First-principles data

r²SCAN predicts that the Ti₃O (11-22) surface (space group P-31c) (top layer 3 Ti, then 2 O) has a Δz of surface Ti (positive away from the slab center) of -0.09 Å. r2SCAN+rVV10 gives the Sn₄Te₅ (0001) surface (space group P-3m1) (top layer Te, then Sn) a Δz of surface Te (positive away from the slab center) of -0.02 Å.